adsorbate-free TiN(100), etch step *NH + HCl(g) → Cl (on 1 Ti) + *NH-H (HCl splitting its H-Cl bond; once the site has reacted with 1 HCl), 1.16 nm² supercell by r2SCAN+rVV10 => Bader charge of the reacting Ti atom at the transition state 1.85 e, Bader charge of the reacting N atom at the transition state -1.68 e, Bader charge of the reacting Cl atom at the transition state -0.52 e, Bader charge of the reacting H atom at the transition state 0.37 e
clean (001) surface of C54-type TiSi2, reaction Ru(acac)2(CO)2 → Ru(acac)(CO)2* + acac* (with further changes of bonds; Ru(acac)2(CO)2 = bis(acetylacetonato)dicarbonylruthenium), surface cell area 1.57 nm² by r2SCAN+rVV10 (remark: crowded by its periodic images; other bonds change too; the slab has a lower form) => Bader charge of the reacting Ti atom at the transition state 1.43 e, Bader charge of the reacting Ru atom at the transition state 0.85 e
pristine (101) facet of anatase TiO2, ligand transfer O* + Hhfac → O-H* + hfac*, which hands hfac to a top Ti atom (originally bonded to 5 O), 1.55 nm² supercell by r2SCAN+rVV10 => Bader charge of the reacting Ti atom at the transition state 2.34 e, Bader charge of the reacting H atom at the transition state 0.67 e